Computed values

compound & space group & system & measured & functional & remark & result \\
\hline
luzonite Ga3AlAs4 & P-43m & Mg on Al's site, in the growth that favours it most & - & r2SCAN with HSE06 band edges & - & defect formation energy at the valence band maximum (q = 0) 1.15 eV; defect formation energy at the valence band maximum (q = -1) 1.20 eV \\
CaF2 (calcium fluoride) & No. 225 & Na_Ca-H_i complex & - & DFT-r2SCAN & - & metastable (-/0) CTL above the VBM 6.09 eV; metastable (2-/-) CTL above the VBM 5.08 eV \\
Zn2SnO4 & Cmmm & (110) surface, ending in Zn over O, from the bulk band edges & Zn2SnO4 (Fd-3m): electron affinity 4.33 eV & DFT-r2SCAN & - & electron affinity χ 5.1 eV \\
Bi2W2O9 & Pbcn & interstitial O & - & r2SCAN with HSE06 band edges & further charges may be stable & number of unpaired electrons (q = +4) 0.00; number of unpaired electrons (q = +3) 1; number of unpaired electrons (q = +2) 0.00; number of unpaired electrons (q = +1) 1; number of unpaired electrons (q = 0) 0.00; number of unpaired electrons (q = -2) 0.00 \\
quartz (silica) & No. 154 & Mg_Si-F_i complex & - & DFT-HSE06 & Mg_Si–F_i(-3) may not be converged; Mg_Si–F_i can rearrange into a lower defect & (3-/2-) CTL above the VBM 4.61 eV; (3-/2-) CTL below the CBM 3.18 eV \\
AlCs3O3(100) surface & No. 14 & terminated by Cs over O & - & DFT-r2SCAN & - & direction-averaged surface stress (tensile positive) 0.2 N/m \\
ZnTaO3F & P-1 & Co on Zn's site & - & r2SCAN with HSE06 band edges & further charges may be stable & number of unpaired electrons (q = +3) 4; number of unpaired electrons (q = +2) 3; number of unpaired electrons (q = +1) 4; number of unpaired electrons (q = 0) 3; number of unpaired electrons (q = -1) 2; number of unpaired electrons (q = -2) 1 \\
BCoF5(110) surface & No. 15 & terminated by F over BF, from the bulk band edges & - & DFT-HSE06 & - & electron affinity χ 4.1 eV \\
AgCdCuS4Si(112) surface & No. 82 & terminated by S over AgCuCdSi, from the bulk band edges & - & DFT-HSE06 & - & ionization energy 7.2 eV \\
InP (indium phosphide) & - & N_P-H_i complex & - & DFT-HSE06 & - & (0/+) CTL above the VBM 1.30 eV; (0/+) CTL below the CBM 0.05 eV \\
InGaZnO4 & P2/m & Mg on Zn's site next to interstitial F, an ordered alloy & - & DFT-r2SCAN & Mg_Zn–F_i(+1) can rearrange into a lower defect; Mg_Zn–F_i can rearrange into a lower defect; the host may rearrange around Mg_Zn–F_i(+1); F_i(+1) can rearrange into a lower defect; F_i can rearrange into a lower defect & pairing energy for Mg_Zn^{0} + F_i^{+} → (Mg_Zn–F_i)^{+} (isolated defects minus complex) 0.27 eV \\
AgZnVO4 & I-4 & Ag on Zn's site & - & DFT-HSE06 & further charges may be stable & (-/0) CTL above the VBM 1.19 eV; (-/0) CTL below the CBM 2.58 eV \\